ZrPdZn11 (P-1), neutral v_Zn (next to 2 Pd and 8 Zn), supercell size: 26 atoms, reference: pure elements by r²SCAN+D3(BJ)-ATM -> defect formation enthalpy ΔH_f 1.1 eV
In2Al3N5 (C2), neutral N vacancy (next to 3 Al and 1 In), 30-atom cell, from the pure elements by DFT (r2SCAN) -> defect formation enthalpy ΔH_f 4.8 eV
CoSO4 (Pnma), neutral O vacancy (1-fold site), 48-atom cell, from the pure elements by hybrid DFT (HSE06) (remark: not the ground state; doubtful: it includes the strain energy of another functional's geometry) -> defect formation enthalpy ΔH_f 3.0 eV
Sc4In2O (I4/mmm), neutral In-on-Sc antisite (10-fold site), 35-atom cell, from the pure elements by DFT (r2SCAN) -> defect formation enthalpy ΔH_f 1.1 eV
La4Ag2O (I4/mmm), neutral v_La (next to 1 Ag and 1 O), supercell size: 35 atoms, reference: pure elements by PET-MAD-S 1.6 (machine-learned potential) -> defect formation enthalpy ΔH_f 1.9 eV
In4GaAl2As7 (Cm), neutral As vacancy (site 2 of 7), 42-atom cell, from the pure elements by DFT (PBEsol) (remark: doubtful) -> defect formation enthalpy ΔH_f 2.6 eV
Ti2Ru3Ga (P-3m1), neutral Ti_Ga, supercell size: 36 atoms, reference: pure elements by PET-MAD-S 1.6 (machine-learned potential) -> defect formation enthalpy ΔH_f -0.3 eV
Sc3Cu2Zn (P-3m1), neutral v_Zn, supercell size: 36 atoms, reference: pure elements by r²SCAN-L (remark: doubtful: it includes the strain energy of another functional's geometry) -> defect formation enthalpy ΔH_f 1.4 eV
Cu2Al5 (R-3m), neutral v_Al (next to 9 Al and 3 Cu), supercell size: 49 atoms, chemical potential limit: Al-rich by DFT (PBEsol) -> defect formation enthalpy ΔH_f 1.0 eV
Ta4V2C3 (P3m1), neutral O interstitial, 36-atom cell, from the pure elements by hybrid DFT (HSE06) (remark: doubtful: it includes the strain energy of another functional's geometry) -> defect formation enthalpy ΔH_f -2.0 eV
MgC2O4 (P21/c), neutral Cu interstitial, 28-atom cell, from the pure elements by DFT (r2SCAN) (remark: doubtful) -> defect formation enthalpy ΔH_f 3.6 eV
MgCd5S2Se4 (R3), neutral S vacancy (next to 4 Cd), 24-atom cell, from the pure elements by DFT (r2SCAN) -> defect formation enthalpy ΔH_f 3.2 eV
Au7Bi (Fm-3m), neutral H_i, supercell size: 32 atoms, chemical potential limit: Au-rich by DFT (r2SCAN) -> defect formation enthalpy ΔH_f 0.7 eV
Ti3AgCu4 (Pmm2), neutral Cu_Ag, supercell size: 32 atoms, reference: pure elements by hybrid DFT (HSE06) (remark: doubtful: it includes the strain energy of another functional's geometry) -> defect formation enthalpy ΔH_f -0.4 eV
Mg2PbF6 (P-31m), neutral Mg_i, supercell size: 27 atoms, reference: pure elements by DFT (r2SCAN) -> defect formation enthalpy ΔH_f 0.9 eV
La2Ni3IrGe4 (P4mm), neutral v_Ni (4-fold site), supercell size: 30 atoms, reference: pure elements by DFT (r2SCAN) -> defect formation enthalpy ΔH_f 0.8 eV
BaCeN2 (P63/mmc), neutral Cu interstitial, 32-atom cell, from the pure elements by hybrid DFT (HSE06) (remark: doubtful: it includes the strain energy of another functional's geometry) -> defect formation enthalpy ΔH_f 3.2 eV
Ga2Al3BAs6 (Cm), neutral Al_i, supercell size: 72 atoms, reference: pure elements by DFT (PBEsol) -> defect formation enthalpy ΔH_f 1.4 eV
Y3AgIn5 (P31m), neutral H_i, supercell size: 27 atoms, reference: pure elements by r²SCAN+SOC -> defect formation enthalpy ΔH_f 0.0 eV
Mg6YTi (P4/mmm), neutral Ti_Y, supercell size: 32 atoms, reference: pure elements by DFT (PBEsol) -> defect formation enthalpy ΔH_f 1.0 eV
Cd2STe (R3m), neutral Cu interstitial, 48-atom cell, from the pure elements by r²SCAN+D3(BJ) -> defect formation enthalpy ΔH_f 1.8 eV
Sn3Si4 (C2/m), neutral v_Sn (site 3 of 3), supercell size: 42 atoms, chemical potential limit: Sn-rich by DFT (r2SCAN) -> defect formation enthalpy ΔH_f 3.7 eV
TiRhAl5 (P4/mmm), neutral v_Al (12-fold site), supercell size: 28 atoms, reference: pure elements by PET-OMat-S (machine-learned potential) -> defect formation enthalpy ΔH_f 1.5 eV
Ti2ZnGa (P4/mmm), neutral v_Zn, supercell size: 32 atoms, reference: pure elements by BEEF-vdW (remark: doubtful: it includes the strain energy of another functional's geometry) -> defect formation enthalpy ΔH_f 1.8 eV